Simulation summary

Within MACE-MPA-0 (machine-learned potential), Hf6VMoSi4 in C2/m (remark: doubtful: it relaxed to a cell whose proportions differ from the given one's by over 8%) is found to have a volume per atom of 17.3 A^3/atom.

Within r²SCAN, Na3VS3Se in R3m is found to have a ΔHf of -1.16 eV/atom.

Ba2SrPbS4 in P2/m was studied in GGA-PBEsol (remark: without LO-TO splitting), where its highest-frequency Γ mode without LO–TO splitting equals 233 cm^-1.

IrAu3 in I4/mmm was studied in r²SCAN, where its phonon-limited basal-plane resistivity at 300 K equals 17.29 μΩ cm, its ρph(300 K) along c equals 22.38 μΩ cm, its λe-ph equals 0.267 and its electron mean free path at 300 K equals 7.542 nm.

Within r²SCAN, RuAl3 in P42/mnm is found to have a volume per atom of 17.3 A^3/atom.

Within LDA, Co3Si in Fm-3m is found to have a density of states within about 0.2 eV of the Fermi energy of 1.835 states/eV per atom, a mean carrier speed at the Fermi energy of 1.666 10⁵ m/s, a near-EF spin polarization of -73.77 % and a maximum atom-resolved spin moment of 1.365 μ_B.

Within r²SCAN, Al3BP4 in R3m is found to have a volume per atom of 18.4 A^3/atom.

Within r²SCAN, Rb2KTeH in P4/mmm is found to have a theoretical Eg of 2.89 eV.

Within r²SCAN, Au4Al in Cmmm is found to have a lattice parameter along the a axis of 4.291 Å, a lattice parameter b of 9.855 Å, a length of lattice vector c of 4.279 Å, a density ρ of 14.96 g/cm^3 and an average nearest-neighbor distance of 2.585 Å. As measured, Au4Al (cubic, P4132) has a density of 16.2 g/cm³.

Within r²SCAN, Cd2HgZn3O6 in P3m1 is found to have a volume per atom of 14.0 A^3/atom.

TaNbPd2 in P4/mmm was studied in GGA-PBEsol, where its ΔHf equals -0.33 eV/atom.

Within r²SCAN, Al7PAs5Sb in R3m (remark: doubtful: two programs disagree under PBEsol) is found to have a length of lattice vector c of 69.44 Å.